Task: estimate the r2SCAN, against HSE06's band edges result for Co(i) in Al5C3N in P63/mmc, #194.
Answer: donor transition level below the conduction band minimum 0.40 eV and depth of the defect's deepest level from the nearer band edge 0.73 eV

Task: estimate the r2SCAN, against HSE06's band edges result for Cd(i) in BiY3O6 in R-3, #148.
Answer: donor transition level below the conduction band minimum 2.60 eV, acceptor ionization energy 2.49 eV and depth of the defect's deepest level from the nearer band edge 1.35 eV

Q: What does r2SCAN+rVV10, against HSE06's band edges give for Na(i) in InAsS3 in Cmc21, #36?
A: The donor transition level below the conduction band minimum is 0.20 eV, the acceptor ionization energy is 1.30 eV and the depth of the defect's deepest level from the nearer band edge is 0.20 eV.

Q: What does r2SCAN, against HSE06's band edges give for Cl(i) in AlGa2InO6 in C2/c, #15?
A: The donor transition level below the conduction band minimum is 1.68 eV, the acceptor ionization energy is 2.16 eV and the depth of the defect's deepest level from the nearer band edge is 1.68 eV.

Task: estimate the r2SCAN+rVV10, against HSE06's band edges result for N(i) in Bi4As2Se3 in P-3m1, #164.
Answer: donor transition level below the conduction band minimum 0.50 eV, acceptor ionization energy 0.32 eV and depth of the defect's deepest level from the nearer band edge 0.30 eV

Task: estimate the r2SCAN, against HSE06's band edges result for Cr(Al) in Al2Cu2Se3S in C2, #5.
Answer: donor transition level below the conduction band minimum 1.77 eV, acceptor ionization energy 1.38 eV, depth of the defect's deepest level from the nearer band edge 1.08 eV, defect emission peak energy 1.26 eV and classical carrier capture barrier ΔEb 3.16 eV

Q: What does r2SCAN, against HSE06's band edges give for interstitial S in Ba3Sc4O9 in R-3m?
A: The donor transition level below the conduction band minimum is 3.34 eV, the acceptor ionization energy is 2.77 eV and the depth of the defect's deepest level from the nearer band edge is 2.18 eV.

Task: estimate the a hydrogen-like model (on r2SCAN's band mass) result for interstitial Cu in wurtzite GaN in P63mc (remark: a hydrogen-like estimate).
Answer: donor transition level below the conduction band minimum 0.03 eV

Q: What does r2SCAN, against HSE06's band edges give for O(i) in alumotantite (aluminium tantalate)?
A: The donor transition level below the conduction band minimum is 3.75 eV, the acceptor ionization energy is 3.22 eV and the depth of the defect's deepest level from the nearer band edge is 1.73 eV.

Q: What does a hydrogen-like model (on r2SCAN+rVV10's band mass) give for Be(i) in Bi4As2S3 in P-3m1, #164 (remark: a hydrogen-like estimate)?
A: The donor transition level below the conduction band minimum is 0.00 eV and the depth of the defect's deepest level from the nearer band edge is 0.00 eV.

Task: estimate the r2SCAN, against HSE06's band edges result for Ca(Sc) in Ti2Sc2O7 in C2/m, #12.
Answer: donor transition level below the conduction band minimum 4.61 eV, acceptor ionization energy 1.10 eV and depth of the defect's deepest level from the nearer band edge 1.10 eV

Task: estimate the a hydrogen-like model (on r2SCAN's band mass) result for Zn(i) in ordered Mg0.25Cd0.75O in P-43m, #215 (remark: a hydrogen-like estimate).
Answer: donor transition level below the conduction band minimum 0.03 eV and depth of the defect's deepest level from the nearer band edge 0.12 eV

Task: estimate the a hydrogen-like model (on r2SCAN+rVV10's band mass) result for Zn(i) in Bi4GeSe7 in P-3m1, #164 (remark: a hydrogen-like estimate).
Answer: donor transition level below the conduction band minimum 0.00 eV and depth of the defect's deepest level from the nearer band edge 0.00 eV

Q: What does r2SCAN, against HSE06's band edges give for interstitial C in ErVO4 in I41/a (remark: 4f levels left out)?
A: The donor transition level below the conduction band minimum is 0.15 eV and the depth of the defect's deepest level from the nearer band edge is 1.85 eV.

Task: estimate the r2SCAN+rVV10, against HSE06's band edges result for Be(i) in BeMgTe2 in I-42d, #122.
Answer: donor transition level below the conduction band minimum 0.94 eV, acceptor ionization energy 2.39 eV and depth of the defect's deepest level from the nearer band edge 1.36 eV

Q: What does r2SCAN, against HSE06's band edges give for Cr on Al's site in Al2SnO5 in Cmcm?
A: The donor transition level below the conduction band minimum is 2.60 eV and the depth of the defect's deepest level from the nearer band edge is 2.50 eV.